Calculated properties

According to r2SCAN+D3(BJ), Al₂SSe₂ (space group #9) has a V/N of 23.7 Å^3/atom. According to HLE16, diindium pentatelluride (space group #87) (remark: doubtful) has a direction-averaged hole mass m_h (harmonic mean) of 0.781 m₀. At the PET-OMat-S (machine-learned potential) level, HgSc2SeTe3 (space group P1) shows a polycrystalline shear modulus in the Voigt-Reuss-Hill approximation of 6.43 GPa, a Young's modulus E in the Hill approximation of 16.95 GPa, a Poisson's ratio from the Hill-averaged bulk and shear moduli of 0.318, a longitudinal wave velocity of the polycrystalline aggregate of 2.213 km s⁻¹, a speed of sound (shear waves, polycrystal) of 1.143 km s⁻¹ and a Debye temperature derived from elastic moduli of 115.1 K. According to AM05, Sr₄SiGeO₈ (space group #22) has a Sr₂GeO₄–Sr₂SiO₄ mixing energy (Fddd endmembers as reference) of 3.097 meV atom⁻¹. According to PBEsol, ScTlSSe (space group #187) has a K_0 of 53 GPa. At the HSE06 level, Au₂SbTe (space group #8) shows an average DOS within approximately ±0.4 eV of the Fermi level of 0.364 states/eV per atom. At the HSE06 level, RbAgSnCl₆ (space group #149) shows a calculated density of 2.938 g/cm^3, an average nearest-neighbour interatomic distance of 2.587 Å, an a-axis length of 6.922 Å, a lattice parameter c of 7.147 Å and a mean distance d_avg of the 6 nearest atoms from the Rb site of 3.346 Å. At the MACE-MPA-0 (machine-learned potential) level, Nb₄Rh (space group #166) shows a V/N of 17.2 Å^3/atom. At the PBEsol+DMFT level, ZrTiAs₂ (space group #166) shows a long-time d-shell moment in the paramagnet (maximum over sites) of 0.227 Bohr magnetons, a max. d-shell μ_inst of 1.617 Bohr magnetons and a quasiparticle mass renormalisation of 1.208. According to PBEsol, Mg2PbGeN4 (space group Pmn21) (remark: doubtful: two programs disagree under PBEsol) has a ΔE_f of -0.31 eV/atom. At the rev-vdW-DF2 level, Ca₂PdIn (space group #123) (remark: doubtful: it includes the strain energy of another functional's geometry) shows a ΔE_f of -0.59 eV/atom. At the PET-MAD-S 1.6 (machine-learned potential) level, MgCdSeS (space group #109) shows a V/N of 20.4 Å^3/atom. At the HISS level, Mg₃HgS₄ (space group #65) (shear strain of +5.4% between the [100] and [010] directions) shows a calculated minimum direct band gap of 1.562 eV, a strain energy of 8.213 meV atom⁻¹ and a τ of 2.645 GPa. At the vdW-DF3-opt1 level, TiAgAl (space group P63/mmc) shows an average DOS within approximately ±0.2 eV of the Fermi level of 0.941 states/eV per atom. At the r²SCAN level, Cd₃ZnSeTe₃ (space group #8) shows a calculated minimum direct band gap of 0.896 eV. According to HSE06, gadolinium oxide chloride (space group #129) has a maximum site-projected spin moment of 6.872 Bohr magnetons. At the PBE0 level, CaCu₂SiS₄ (space group #121) shows a calculated minimum direct band gap of 3.935 eV. According to PBEsol, α-sodium aluminum dioxide (space group #166) has a V/N of 9.5 Å^3/atom. At the HSE06 level, SrNiAgGa (space group #160) (using the SrNiCuGa cell parameters) shows a calculated E_g of 0.00 eV. According to PBEsol, NaScTe2 (space group P63/mmc) (remark: doubtful) has a low-frequency dielectric constant of 20.3. According to r²SCAN, Ba2SSe (space group R3m) has a calculated density of 4.605 g/cm^3, an average nearest-neighbour interatomic distance of 3.237 Å, an a-axis length of 4.516 Å, a lattice parameter c of 23.62 Å and a mean distance d_avg of the 6 nearest atoms from the Ba site of 3.268 Å. According to HSE06, HfAlC₂ (space group #123) (uniaxially strained by +2.4% along [001]) has an average DOS within approximately ±0.2 eV of the Fermi level of 0.508 states/eV per atom, a Fermi-surface average of v_F of 4.716 10⁵ m/s, a strain energy of 6.378 meV atom⁻¹ and a longitudinal stress in uniaxial tension (+) or compression (−) of 7.013 GPa. At the LDA level, Pd₅SiAs (space group #123) shows a ΔE_f of -0.44 eV/atom. At the r²SCAN level, W₂O₂I₃Br₅ (space group #1) shows a CBM effective mass of 0.60 m₀. At the r2SCANh level, CsRbKSb (space group #216) shows a calculated minimum direct band gap of 1.874 eV. At the LDA level, Zr4CN3 (space group P2/m) shows an average DOS within approximately ±0.2 eV of the Fermi level of 0.297 states/eV per atom. According to PBEsol, Ti₆Li₂ZnSn₃ (space group #12) has a longitudinal wave velocity of the polycrystalline aggregate of 5.296 km s⁻¹, a speed of sound (shear waves, polycrystal) of 2.915 km s⁻¹ and a Debye temperature derived from elastic moduli of 377.9 K. At the PBEsol level, Mg2GeO4 (space group Fd-3m) (+2% biaxial strain in the (001) plane) shows a calculated E_g of 3.04 eV. Measurements on Mg2GeO4 (spinel, Fd-3m) find an optical gap of 5.1 eV (film, spectroscopic ellipsometry). At the PBEsol level, Gd₃GaO (space group #115) shows a V/N of 20.7 Å^3/atom. At the rVV10 level, ruthenium diselenide (space group #12) (shear strain of +2.4% between the [001] and [010] directions) shows a strain energy of 2.286 meV atom⁻¹ and a τ of 1.444 GPa. At the HSE06 level, TaAu (space group #123) shows an average DOS within approximately ±0.2 eV of the Fermi level of 0.517 states/eV per atom and a Fermi-surface average of v_F of 7.811 10⁵ m/s. According to AM05, Na₃WO₃F₃ (space group #146) (uniaxially strained by +1.2% along [0001]) has a calculated E_g of 4.42 eV.